NiAg2In4 (R-3m) by MS1 (remark: doubtful: it includes the strain energy of another functional's geometry) => formation energy from the elements -0.02 eV/atom
beryllium zinc sulfide BeZn$_{4}$S$_{5}$ (I-4m2, No. 119) by PET-OMAD-S (machine-learned potential) => formation energy from the elements -0.87 eV/atom
monoclinic nickel diphosphide by DFT (r2SCAN) => formation energy from the elements -0.42 eV/atom [expt.: formation enthalpy = -40 kcal/mol (298 K)]
Ti-Nb-Al compound TiNbAl$_{4}$ (F-43m, No. 216) by hybrid DFT (HSE06) => formation energy from the elements -0.37 eV/atom
AsCuGeSe (R3m, No. 160) by DFT (LDA) => formation energy from the elements -0.13 eV/atom
copper zinc nitride Cu$_{6}$Zn$_{2}$N (P4/mmm, No. 123) by DFT-PBEsol => formation energy from the elements 0.10 eV/atom
BGa$_{3}$P$_{4}$ (Amm2, No. 38) by PET-MAD-S 1.6 (machine-learned potential) => formation energy from the elements -0.35 eV/atom
V-Ru-Ag-Au compound VRuAgAu (Pmmm, No. 47) by DFT-PBEsol => formation energy from the elements 0.19 eV/atom
silver indium gallium fluoride Ag$_{2}$InGaF$_{6}$ (C2/m, No. 12) by DFT (r2SCAN) => formation energy from the elements -2.03 eV/atom
barium radium palladium oxide BaRa$_{3}$Pd$_{2}$O$_{6}$ (C2, No. 5) by DFT (LDA) (remark: doubtful: it includes the strain energy of another functional's geometry) => formation energy from the elements -2.21 eV/atom
copper nickel antimonide CuNiSb (F-43m, No. 216) by DFT-PBEsol => formation energy from the elements -0.11 eV/atom
Ca$_{2}$Cs$_{4}$STe$_{3}$ (Cm, No. 8) by DFT (r2SCAN) => formation energy from the elements -1.54 eV/atom
yavapaiite-type BaGeO$_{8}$P$_{2}$ by DFT (r2SCAN) => formation energy from the elements -2.62 eV/atom
yttrium scandium indium nitride YScIn$_{2}$N$_{4}$ (Cmmm, No. 65) by hybrid DFT (HSE06) => formation energy from the elements -0.80 eV/atom
AlClH (I4/mmm, No. 139) by WC => formation energy from the elements -0.22 eV/atom
hafnium zirconium molybdenum nitride HfZr$_{2}$MoN$_{4}$ (Pmmm, No. 47) by DFT-PBEsol => formation energy from the elements -1.56 eV/atom
SrSnN (P4/nmm) by DFT-PBEsol => formation energy from the elements -0.56 eV/atom
ordered Sn$_{0.5}$Ge$_{0.4}$Si$_{0.1}$ (Imm2, No. 44) by N12 => formation energy from the elements 0.09 eV/atom
hafnium tin platinum selenide Hf$_{2}$SnPtSe$_{8}$ (P2/m, No. 10) by PET-MAD-S 1.6 (machine-learned potential) (remark: doubtful: it includes the strain energy of another functional's geometry) => formation energy from the elements -0.91 eV/atom
calcium mercury zinc sulfide Ca$_{2}$HgZnS$_{4}$ (R3m, No. 160) by OFR2 => formation energy from the elements -1.20 eV/atom
AuAg2In (Pmmm) by PET-MAD-S 1.6 (machine-learned potential) => formation energy from the elements -0.10 eV/atom
Ba2SrPbTe4 (P2/m) by vdW-DF-cx => formation energy from the elements -1.54 eV/atom
V-Zn compound VZn$_{3}$ (Pm-3m, No. 221) by DFT (LDA) (remark: doubtful: it includes the strain energy of another functional's geometry) => formation energy from the elements -0.07 eV/atom
KSePS (Cc) by RPA@r²SCAN (remark: doubtful: it includes the strain energy of another functional's geometry) => formation energy from the elements -0.76 eV/atom
cobalt vanadium silicide Co$_{2}$VSi$_{2}$ (I4/mmm, No. 139) by RPA@r²SCAN => formation energy from the elements -0.22 eV/atom
CsNaSe (P-6m2) by RPA@r²SCAN => formation energy from the elements -1.26 eV/atom
scandium gallium telluride ScGaTe$_{3}$ (Cmc2$_{1}$, No. 36) by HSE06+D3(BJ) => formation energy from the elements -0.91 eV/atom
yttrium vanadium germanide YV$_{2}$Ge$_{2}$ (I4/mmm, No. 139) by rSCAN => formation energy from the elements -0.63 eV/atom
SrAu2Ga (R-3m) by hybrid DFT (HSE06) => formation energy from the elements -0.57 eV/atom
nickel chromium sulfide Ni$_{2}$CrS$_{4}$ (I-42m, No. 121) by hybrid DFT (HSE06) (remark: doubtful: it includes the strain energy of another functional's geometry) => formation energy from the elements -0.26 eV/atom
PtS$_{2}$Se$_{2}$Sn (C2/m, No. 12) by DFT (r2SCAN) (remark: doubtful: it includes the strain energy of another functional's geometry) => formation energy from the elements -0.45 eV/atom
MoAg (Amm2) by vdW-DF-cx (remark: doubtful: it includes the strain energy of another functional's geometry) => formation energy from the elements 0.47 eV/atom